Computed values

ClI2InPb (space group Cmcm), two-dimensional crystal, 3 monolayers by LDA (remark: doubtful) → harmonic average of the effective mass of holes over crystal directions 0.848 mₑ